First-principles data

## Mo2Si2O7 (C2/m, no. 12), transition: Néel
HSE06 fit to orders results
θCW (HSE06, fit to magnetic configurations): -157 K

## MnFe2O5 (C2/c, no. 15), transition: Néel
HSE06 fit to orders results
θCW (HSE06, fit to magnetic configurations): -576 K

## Ti4V2O11 (P-1, no. 2), transition: Curie
HSE06 fit to orders results
θCW (HSE06, fit to magnetic configurations): -129 K